Simulation summary

Q: What does hybrid DFT (HSE06) give for K2NiAs2 (Cmcm)?
A: The calculated minimum direct band gap is 1.40 eV and the bandgap calculated with spin–orbit coupling (SOC) is 1.40 eV.

Task: estimate the r2SCAN+rVV10 result for rammelsbergite (NiAs2) (Pnnm).
Answer: total magnetic moment per atom 0.00 Bohr magnetons per atom

Q: What does DFT (r2SCAN) give for TiSi3 (P2_1/c)?
A: The formation enthalpy is -0.30 eV/atom.

Task: estimate the DFT (r2SCAN) result for TiNb3N4 (Pm-3m).
Answer: mass density 7.60 g/cm^3, energy relative to competing phases 178 meV/atom, cohesive energy Ec 6.70 eV/atom and total density of states (TDOS) at EF 0.46 per eV per atom

Q: What does DFT (r2SCAN) give for Cu20Zn3Be7O40 (P3m1)?
A: The max. atomic moment is 1.03 μ_B, the magnetisation μ0M is 0.07 T and the energy advantage of parallel spin alignment over the best alternative arrangement is -27 meV per magnetic atom.

Task: estimate the r2SCAN+rVV10 result for Cu3ScO3 (P-1).
Answer: mass density 5.28 g/cm^3, energy relative to competing phases 84 meV/atom and cohesive energy Ec 5.25 eV/atom

Q: What does r2SCAN+U give for CuMnRh2O5 (P-6m2)?
A: The calculated minimum direct band gap is 0.46 eV.

Measurements on KTeF5 (Pbcm) find a density of 3.55 g/cm³ (pycnometry in perfluorotetralin).
Task: estimate the r2SCAN+rVV10 result for KTeF5 (Pbcm).
Answer: mass density 3.78 g/cm^3, energy relative to competing phases -36 meV/atom and cohesive energy Ec 3.73 eV/atom